Calculated properties

crystal & case & theory & remark & result \\
\hline
defect complex of N_O and H near the interface of amorphous Al2O3 on amorphous InGaZnO4 & z = 0.6 Å into amorphous InGaZnO4, with z = 0 at interface 2 & HISS & one site in one model; a metastable level in HSE06; the passivant doesn't stay bonded at the defect; includes a wider rearrangement of the stack; an unsure charge correction; the same calculation in HSE06 missed its lab check & +6/+5 trap level above the valence band edge of amorphous InGaZnO4 2.39 eV; +5/+4 trap level above the valence band edge of amorphous InGaZnO4 1.85 eV; +3/+2 trap level above the valence band edge of amorphous InGaZnO4 1.38 eV \\
substitutional N on an O site near the amorphous SiO2/amorphous InGaZnO4 interface & distance to interface 1 = 3.0 Å, in a-InGaZnO4, nearest neighbors 1 × Ga, 1 × In, 2 × Zn & TASK & one site in one model; a metastable level in HSE06; the glass itself may hold the carrier; not converged with the cell's size; the same calculation in HSE06 missed its lab check & 0/-1 trap level above the valence band edge of amorphous InGaZnO4 0.94 eV \\